Simulation summary

germanium antimonide (GeSb) (space group Fm-3m, cubic) by r²SCAN, from the optical spectrum -> free-carrier plasma frequency ω_p 10.91 eV
NbOBrCl (space group C2) by vdW-DF-cx -> computed E_g 0.77 eV
Sb2O3 (space group Fd-3m) by the Bethe-Salpeter equation (on r²SCAN's bands) -> lowest singlet exciton binding energy from the Bethe–Salpeter equation 0.422 eV, splitting between the lowest singlet and the lowest bright exciton 34 meV, splitting between the lowest singlet and the first non-dark singlet 34 meV, total oscillator strength f_tot of the first bright exciton 5.66 per nm³, oscillator strength of the first bright exciton along its strongest polarization direction 5.7 per nm³, singlet–triplet energy gap ΔE_ST 409.3 meV
Ti2NaSbO6 (space group R3, rhombohedral) by DFT (r2SCAN) -> computed minimum direct energy gap 2.70 eV